Simulation summary

Crystal; Symmetry; Theory; Result
Al9Ag4Ba; I4/mcm; r2SCAN; "ε″ (interband, 0.5 eV) 131; ε″ (interband, 0.75 eV) 87; ε″ (interband, 1 eV) 59; ε″ (interband, 1.25 eV) 40; ε″ (interband, 1.5 eV) 32; ε″ (interband, 2 eV) 24"
Y3MgAgAu2Cd2; Amm2; r2SCAN; "ε″ (interband, 0.5 eV) 62; ε″ (interband, 0.75 eV) 44; ε″ (interband, 1 eV) 30; ε″ (interband, 1.25 eV) 21; ε″ (interband, 1.5 eV) 18; ε″ (interband, 2 eV) 19"
Ni3Zr2Si4; Cmce; r2SCAN; "ε″ (interband, 0.5 eV) 47; ε″ (interband, 0.75 eV) 37; ε″ (interband, 1 eV) 30; ε″ (interband, 1.25 eV) 32; ε″ (interband, 1.5 eV) 26; ε″ (interband, 2 eV) 18"
HfCuZn2; F-43m; r2SCAN; "ε″ (interband, 0.5 eV) 1.3; ε″ (interband, 0.75 eV) 5.4; ε″ (interband, 1 eV) 8.9; ε″ (interband, 1.25 eV) 13; ε″ (interband, 1.5 eV) 19; ε″ (interband, 2 eV) 19"
In3MgNa4; P-4m2; r2SCAN; "ε″ (interband, 3 eV) 10; ε″ (interband, 5 eV) 1.6"
MgY2S3; I4/mmm; r2SCAN; "ε″ (interband, 3 eV) 2.9; ε″ (interband, 5 eV) 3.5"
InAu2Tb2; P4/mbm; r2SCAN; "ε″ (interband, 0.5 eV) 58; ε″ (interband, 0.75 eV) 49; ε″ (interband, 1 eV) 37; ε″ (interband, 1.25 eV) 30; ε″ (interband, 1.5 eV) 26; ε″ (interband, 2 eV) 11"
CsCl-type BiTh; -; r2SCAN+rVV10; "ε″ (interband, 0.5 eV) 17; ε″ (interband, 0.75 eV) 18; ε″ (interband, 1 eV) 17; ε″ (interband, 1.25 eV) 16; ε″ (interband, 1.5 eV) 16; ε″ (interband, 2 eV) 20"
C40 TiSi2; -; r2SCAN; "ε″ (interband, 0.5 eV) 43; ε″ (interband, 0.75 eV) 28; ε″ (interband, 1 eV) 24; ε″ (interband, 1.25 eV) 26; ε″ (interband, 1.5 eV) 21; ε″ (interband, 2 eV) 17"
Zn5Ag2Ni; I4/mmm; r2SCAN; "ε″ (interband, 3 eV) 13; ε″ (interband, 5 eV) 5.1"
Ga2ZnMg2; Amm2; r2SCAN; "ε″ (interband, 3 eV) 9.8; ε″ (interband, 5 eV) 2.4"
Cu4Ag2Au5; C2/m; r2SCAN; "ε″ (interband, 3 eV) 6.7; ε″ (interband, 5 eV) 4.5"